First-principles data

Formula	Symmetry	Case	Functional	Remark	Result
SnGeS3	P21/c	Ge vacancy	r2SCAN+rVV10 with HSE06 band edges	further charges may be stable	ZPL (h⁺ capture at q = -1) 1.11 eV; Franck-Condon shift d_FC for capture of a hole by a center of charge -1 0.99 eV; average phonon energy ⟨ħω⟩ for hole trapping at a defect of charge -1 11 meV; lower bound on the electron–phonon coupling strength (Huang–Rhys S) for hole capture at defect charge -1 88.9; classical hole capture barrier (q = -1) 0.00 eV
monoclinic magnesium zinc selenide MgZnSe2	Cm	Li substitutional on Zn (LiZn), 2a site at x = 0.75, y = 0, z = 0.25, growth conditions giving the lowest defect formation energy	r2SCAN+rVV10 with HSE06 band edges	further charges may be stable	E_form at the VBM (q = 0) 0.98 eV; E_form at the VBM (q = -1) 1.64 eV
hexagonal strontium tantalum oxide Sr4Ta2O9	P63/m	native Sr interstitial (Sr_i)	r2SCAN with HSE06 band edges	further charges may be stable	double donor level (+2/+1) above E_v 3.81 eV; double donor level (+2/+1) below E_c 2.07 eV
yttrium aluminium monoclinic (Y4Al2O9)	-	Co substitutional on Y (CoY), site multiplicity 4, Wyckoff letter e, coordinates 0.28 0.09 0.81	r2SCAN with HSE06 band edges	-	double donor level (+2/+1) above E_v 0.82 eV; double donor level (+2/+1) below E_c 5.30 eV; donor level (+1/0) above E_v 1.39 eV; donor level (+1/0) below E_c 4.74 eV; acceptor level (0/−1) above E_v 2.81 eV; acceptor level (0/−1) below E_c 3.32 eV
monoclinic HfO2	P21/c	C–N complex (CO–NO)	PBE0	the host may rearrange around C_O–N_O(+5); a level of C_O–N_O may be missing	transition level (+5/+3) above E_v 2.53 eV
cubic cobalt tin antimonide Co4SnSb12 (110)	Im-3	outermost layer half a plane of Co2Sb2, subsurface 2 Sb	r2SCAN	-	γ_surf 0.81 J/m2
orthorhombic magnesium tin nitride MgSnN2	Pna21	Mg-on-Sn antisite (MgSn)	r2SCAN with HSE06 band edges	-	double acceptor level (−1/−2) above E_v 1.45 eV; double acceptor level (−1/−2) below E_c 0.82 eV
rhombohedral calcium magnesium selenide Ca4MgSe5 (10-17)	R-3m	outermost layer half a plane of Se, subsurface Ca, Se, Ca, Se and Mg, from the bulk band edges	HSE06	-	valence band maximum below the vacuum level 5.43 eV
monoclinic BaVO2(PO4)	P21/c	(10-2) slab, outermost layer O, subsurface O	r2SCAN	-	occupied surface-state level above the bulk VBM 0.15 eV; empty surface state depth below E_C 0.10 eV; isotropic part of the surface stress tensor (positive for tension) 1.2 N/m
monoclinic francium zirconium tungsten oxide Fr2ZrW3O12	C2	W vacancy (VW), on the 2b lattice site at 0, 0.48, 0.5	HSE06	further charges may be stable	transition level (−1/−4) above E_v 2.52 eV; transition level (−1/−4) below E_c 1.87 eV; transition level (−4/−6) above E_v 2.74 eV; transition level (−4/−6) below E_c 1.64 eV
rhombohedral scandium aluminum oxide Sc3AlO6 (21-34)	R-3	outermost layer ScO, subsurface ScO2, from the bulk band edges	r2SCAN	-	electron affinity (EA) 1.31 eV
rhombohedral LaGaO3 (10-14)	-	outermost layer O, subsurface LaGaO, from the bulk band edges	r2SCAN	-	electron affinity (EA) 2.29 eV